RhPd4 in R-3m, (10-11) surface, 4.7 Å film by rev-vdW-DF2 → vacuum work function 5.21 eV
Nb6Mo in C2/m, (100) surface, 10.2 Å film by PBEsol → vacuum work function 4.01 eV
C40 CrSi2 in P6222, substitutional Mg impurity at the Si site, 1-in-18 replacement by PBEsol+DMFT → largest long-lived d-shell local moment in the paramagnetic state 0.230 μB, max. instantaneous d moment 1.872 μB
Ag3PtAlGa in Pm by r2SCAN → formation enthalpy -0.23 eV atom⁻¹
Sc5Si3 in P63/mcm, substitutional Zr impurity at the Sc site (8-fold site), 1-in-30 replacement by r2SCAN → substitutional energy 0.12 eV
(001) BaTeS3 surface in Pnma, thickness t = 5.5 Å by HSE06 → average distance from each atom to its closest neighbor 2.514 Å, distance between the top and bottom atomic planes of the slab 4.164 Å, shortest interatomic distance d_min 2.357 Å
CaRh2Ge2 in P4/nmm, neutral missing Rh atom (4-fold site), 30-atom supercell, elemental reference states by SG4 (remark: doubtful: it includes the strain energy of another functional's geometry) → energy of formation 1.89 eV
(110) NbCu2Zn3 surface in P4/mmm, thickness t = 8.0 Å by GAM → theoretical VBM–CBM gap 0.00 eV
Ge3Si in Pmc21 by PBEsol → volume 22.1 Å3/atom
Ba4Rh2Ag in I-42d, substitutional Pt impurity at the Ag site, 1-in-4 replacement by PBEsol → substitutional energy -0.94 eV
(11-20) Sc2PBi surface in P63/mmc, thickness t = 9.4 Å by HSEsol+SOC → theoretical VBM–CBM gap 0.00 eV
Pt4Se7Te in P3m1, substitutional Cl impurity at the Se site (site 1 of 7), 1-in-21 replacement by r²SCAN-L → mean density of states in a window of roughly ±0.4 eV centred on E_F 0.307 states/eV per atom